When the hafnium titanium nitride HfTi2N (C222_1) is calculated with r2SCAN, the shear modulus μ is 92 GPa and the Young's modulus of elasticity is 232 GPa. We ran r2SCAN on the (201) surface plane of Fe5Ir7 intermetallic (Cmmm) and found that its γ_surf is 2.24 J m⁻². When the zirconium cadmium oxide Zr3CdO (Cmcm) is calculated with r2SCAN, the V/N is 18.2 Å³/atom. We ran r2SCAN on the (0001) surface plane of Mo6Fe7 mu phase and found that its γ_surf is 2.86 J m⁻². When the (100) surface of TlSe-type InGaTe2 (I4/mcm) is calculated with RPBE, the γ_surf is 0.04 J m⁻². When the Mn interstitial in niobium nitride Nb5N6 (P6_3/mcm) is calculated with r2SCAN, the binding energy of a single interstitial Mn atom is -0.30 eV, the change in cell volume induced by one extra manganese atom is 5.5 Å³ and the difference in total cell magnetic moment (with minus without one interstitial Mn atom) is 4.12 Bohr magnetons. We ran rev-vdW-DF2 on Ge3Te4 (R-3m) and found that its V/N is 27.6 Å³/atom. When Cu2ZnGeTe3S (Cm) is calculated with r2SCAN, the magnetic moment per atom is 0.00 Bohr magnetons per atom. When the (10-11) surface plane of Y3CuSiS7 (P6_3) is calculated with r2SCAN, the γ_surf is 0.72 J m⁻². When the gold cadmium antimonide AuCdSb (F-43m) is calculated with HSE06, the calculated VBM–CBM gap is 0.00 eV. When the (110) surface plane of HfSi2O6 (C2/c) is calculated with r2SCAN, the γ_surf is 1.02 J m⁻². When the (110) surface plane of CaGeN2 (I-42d) is calculated with r2SCAN+rVV10, the electron affinity at the semilocal level is 1.04 eV and the E_vac − E_VBM (semilocal DFT) is 4.56 eV. We ran r2SCAN+rVV10 on ScNbNi2Sn2 intermetallic (I-42d) and found that its magnetic moment per atom is 0.00 Bohr magnetons per atom. When the lanthanum bismuth bromide La4Bi3Br (I4/mmm) is calculated with r2SCAN+rVV10, the magnetic moment per atom is 0.00 Bohr magnetons per atom. We ran r2SCAN on Zr2ZnAl3 (Cmmm) and found that its ΔEf is -0.50 eV/atom. When BaPbSi2O6 (Cmcm) is calculated with r2SCAN, harmonic, the lowest zone-center optical phonon frequency from r2SCAN (imaginary modes shown as negative) is 51 1/cm, the highest zone-centre mode frequency from r²SCAN, neglecting LO–TO splitting is 1116 1/cm, the ω_min at cell-doubling q-points (r2SCAN, negative if imaginary) is 17 1/cm, the phonon ω_min (r2SCAN, negative if imaginary, else 0) is 0 1/cm, the highest r2SCAN phonon frequency is 1160 1/cm and the average phonon frequency (r2SCAN) is 418 1/cm. When SrHfO3 (monoclinic) is measured, the formation enthalpy is -1783.6 kJ/mol (298 K). We ran HSE06 on tetragonal SrHfO3 (I4/mcm) and found that its ΔEf is -3.45 eV/atom. When the iron cobalt germanide Fe6CoGe (R-3m) is calculated with r2SCAN, the bulk modulus is 178 GPa. We ran r2SCAN on a dilute Sn solute in Ti3GaC2 (P63/mmc) and found that its ΔH_sol(Sn) is -1.13 eV, its enthalpy of solution of Sn at saturation is -0.31 eV and its change in crystal volume on incorporating a single tin impurity is 4.2 Å³. When a neutral N vacancy in Ti4N3 (Pm-3m) is calculated with r2SCAN, the total magnetic moment change ΔM upon vacancy formation is -5.8 Bohr magnetons. When the calcium beryllium oxide Ca12Be17O29 (F-43m) is calculated with r2SCAN, the ΔEf is -3.06 eV/atom. When the magnesium manganese tungsten oxide Mg2MnWO6 (P2_1/c) is calculated with HSE06, the calculated VBM–CBM gap is 2.54 eV. When Ti4C3O (R-3m) is calculated with r2SCAN, the r2SCAN-calculated ΔΔE_ads(H − N) is 0.516 eV. As measured, CaO (phase not stated) has an electron mass of 0.5 m_e (700 K, Hall mobility). We ran HSE06 with spin-orbit coupling where it matters, over all directions on rock-salt CaO (Fm-3m) and found that its effective mass of electrons is 0.55 m_0.